Calculated properties

[r²SCAN-D4//ωB97X-D3(BJ)] gas-phase DEA reaction WO₂I + e⁻ → WOI⁻ + O (remark: not checked against measurements; a ground state's spin is unsure): thermochemical threshold energy at 0 K = 5.76 eV
[ωB97M-V//ωB97X-D3(BJ)] dissociative electron attachment to gas-phase ZrO yielding O⁻ and Zr (remark: not checked against measurements; a ground state's spin is unsure; spin-contaminated; an atom's spin-orbit lowering may be too small): thermochemical threshold energy at 0 K = 6.13 eV
[B2GP-PLYP-D3(BJ)//ωB97X-D3(BJ)] gas-phase dissociative ionization e⁻ + GaMe(Me-amd) → Ga(Me-amd) + CH3⁺ + 2 e⁻, Me-amd: N,N'-dimethylacetamidinato (remark: not checked against measurements): thermochemical threshold energy at 0 K = 11.04 eV
[ωB97M-V//ωB97X-D3(BJ)] gas-phase dissociative ionization e⁻ + GaCl3(NCMe) → GaCl2(NCMe)⁺ + Cl + 2 e⁻, NCMe: acetonitrile (remark: not checked against measurements): thermochemical threshold energy at 0 K = 10.73 eV
[r²SCAN-D4//ωB97X-D3(BJ)] dissociative electron capture by gaseous Ba(OH)₂ to form the Ba(OH)⁻ anion and neutral OH (remark: not checked against measurements): thermochemical threshold energy at 0 K = 3.90 eV
[CCSD(T)//ωB97X-D3(BJ)] electron-impact dissociative attachment of GaFBr₂ gas forming GaBr₂ and F⁻ (remark: not checked against measurements): thermochemical threshold energy at 0 K = 1.87 eV
[B2GP-PLYP-D3(BJ)//ωB97X-D3(BJ)] gas-phase dissociative ionization e⁻ + SiCpH → SiCp + H⁺ + 2 e⁻ (remark: not checked against measurements): thermochemical threshold energy at 0 K = 16.64 eV
[r²SCAN-D4//ωB97X-D3(BJ)] gas-phase ion-pair formation e⁻ + ZrCl3(OtBu) → ZrCl2(OtBu)⁺ + Cl⁻ + e⁻ (remark: not checked against measurements): thermochemical threshold energy at 0 K = 8.33 eV
[PBE0-D3(BJ)//ωB97X-D3(BJ)] the gas-phase dissociative electron attachment e⁻ + TiCl3(StBu) → TiCl2(StBu) + Cl⁻ (remark: not checked against measurements): thermochemical threshold energy at 0 K = 0.37 eV
[B2GP-PLYP-D3(BJ)//ωB97X-D3(BJ)] gas-phase dissociative ionization e⁻ + GaMe2(StBu) → GaMe2⁺ + StBu + 2 e⁻ (remark: not checked against measurements): thermochemical threshold energy at 0 K = 9.52 eV
[r²SCAN-D4//ωB97X-D3(BJ)] gas-phase dissociative ionization e⁻ + RhCp(CO)(SMe2) → RhCp(CO) + Me2S⁺ + 2 e⁻ (remark: not checked against measurements; a ground state's spin is unsure): thermochemical threshold energy at 0 K = 10.29 eV
[PBE0-D3(BJ)//ωB97X-D3(BJ)] the gas-phase dissociative ionization e⁻ + BMe(OH2) → B(OH2)⁺ + CH3 + 2 e⁻ (remark: not checked against measurements): thermochemical threshold energy at 0 K = 10.20 eV
[ωB97M-V//ωB97X-D3(BJ)] the gas-phase dissociative electron attachment e⁻ + SiMe3(iPr) → SiMe3⁻ + iPr (remark: not checked against measurements): thermochemical threshold energy at 0 K = 2.76 eV
[CCSD(T)//ωB97X-D3(BJ)] gas-phase electron-impact dissociative ionization SiClBrI₂ + e⁻ → Cl⁺ + SiBrI₂ + 2e⁻ (remark: not checked against measurements): thermochemical threshold energy at 0 K = 17.24 eV
[ωB97M-V//ωB97X-D3(BJ)] electron-impact dissociative attachment of SiCl(NH₂)₂ gas forming Si(NH₂)₂ and Cl⁻ (remark: not checked against measurements): thermochemical threshold energy at 0 K = -0.95 eV
[r²SCAN-D4//ωB97X-D3(BJ)] gas-phase electron-impact dissociative ionization SiBrI₃ + e⁻ → I⁺ + SiBrI₂ + 2e⁻ (remark: not checked against measurements): thermochemical threshold energy at 0 K = 13.09 eV
[r²SCAN-D4//ωB97X-D3(BJ)] gas-phase dissociative ionization e⁻ + PMe2(iPr) → PMe2⁺ + iPr + 2 e⁻ (remark: not checked against measurements): thermochemical threshold energy at 0 K = 10.60 eV
[B2GP-PLYP-D3(BJ)//ωB97X-D3(BJ)] gas-phase ion-pair formation e⁻ + GaCl(OiPr) → GaCl⁻ + OiPr⁺ (rearranged) + e⁻ (remark: not checked against measurements): thermochemical threshold energy at 0 K = 7.07 eV
[ωB97M-V//ωB97X-D3(BJ)] the gas-phase dissociative electron attachment e⁻ + GePhCl3 → GeCl3 + Ph⁻ (remark: not checked against measurements): thermochemical threshold energy at 0 K = 2.61 eV
[r²SCAN-D4//ωB97X-D3(BJ)] gas-phase dissociative electron attachment e⁻ + SbCl2(NMe2) → SbCl(NMe2) + Cl⁻ (remark: not checked against measurements): thermochemical threshold energy at 0 K = -0.05 eV
[r²SCAN-D4//ωB97X-D3(BJ)] SiH(OH)₂⁺ + OH + 2e⁻ channel in electron ionization of gas-phase SiH(OH)₃ (remark: not checked against measurements): thermochemical threshold energy at 0 K = 12.52 eV
[CCSD(T)//ωB97X-D3(BJ)] gas-phase electron-impact dissociative ionization AlH(NH₂) + e⁻ → H⁺ + Al(NH₂) + 2e⁻ (remark: not checked against measurements): thermochemical threshold energy at 0 K = 15.34 eV
[ωB97M-V//ωB97X-D3(BJ)] gas-phase electron-impact dissociative ionization ZrFCl + e⁻ → Cl⁺ + ZrF + 2e⁻ (remark: not checked against measurements; a ground state's spin is unsure): thermochemical threshold energy at 0 K = 18.10 eV
[ωB97M-V//ωB97X-D3(BJ)] gas-phase dissociative electron attachment e⁻ + SiF(OMe)3 → Si(OMe)3 + F⁻ (remark: not checked against measurements): thermochemical threshold energy at 0 K = 3.77 eV